Simulation summary

Formula  Space group  System  Method  Remark  Result
FeCoPd3  P21/m  -  r²SCAN+SOC  -  magnetocrystalline anisotropy K 1.09 MJ/m³; MCA energy 0.23 meV per magnetic atom; magnetocrystalline anisotropy field μ₀H_A 2.6 T; dimensionless magnetic hardness (κ) 1.12; BH_max limit 217 kJ/m³
Al0.6875Ga0.3125As/In0.3125Al0.4375Ga0.25As0.3125P0.6875 on GaAs(001)  -  -  HSE06+SOC  -  E<sub>c</sub>(second layer) - E<sub>c</sub>(first layer) -0.019 eV
LaMg2NbN4  Pmn21  Ti on Nb's site, in the growth that favours it most  r²SCAN with HSE06 band edges  -  formation energy with the Fermi level at midgap 0.95 eV
Fm-3m PbTe(110) deposited on Fdd2 Ag<sub>2</sub>O<sub>3</sub>(110)  -  -  r²SCAN+rVV10 with HSE06 band edges  this method missed its lab check  E<sub>c</sub>(film) - E<sub>c</sub>(substrate) 0.02 eV
IrNi<sub>4</sub>Pd<sub>3</sub>  I4/mmm  -  r²SCAN  -  magnitude of e²qQ/h at the Ir site 98.8 MHz; frequency of the uppermost Ir NQR line 49.4 MHz
Ca<sub>5</sub>O<sub>15</sub>Ta<sub>4</sub>  P-3c1  n-type carriers  r²SCAN+SOC  -  thermoelectric power at 600 K and a carrier density of 1e+18 cm⁻³ -692 uV/K; thermoelectric power at 600 K and a carrier density of 1e+19 cm⁻³ -495 uV/K; thermoelectric power at 600 K and a carrier density of 1e+20 cm⁻³ -305 uV/K; thermoelectric power at 600 K and a carrier density of 1e+21 cm⁻³ -158 uV/K
O<sub>4</sub>SiZr  I4<sub>1</sub>/amd  La–La complex (La<sub>Zr</sub>–La<sub>Zr</sub>)  r²SCAN  -  pair binding energy for La<sub>Zr</sub><sup>0</sup> + La<sub>Zr</sub><sup>0</sup> ⇌ (La<sub>Zr</sub>-La<sub>Zr</sub>)<sup>0</sup> (isolated defects minus complex) 0.13 eV; pair binding energy for La<sub>Zr</sub><sup>-1</sup> + La<sub>Zr</sub><sup>-1</sup> ⇌ (La<sub>Zr</sub>-La<sub>Zr</sub>)<sup>-2</sup> (isolated defects minus complex) -0.25 eV
I4/mmm Bi2O2Se(103) on P-4m2 Ga2AsP(100) [zincblende (110)]  -  -  r²SCAN+rVV10 with HSE06 band edges  -  E<sub>c</sub>(film) - E<sub>c</sub>(substrate) -1.70 eV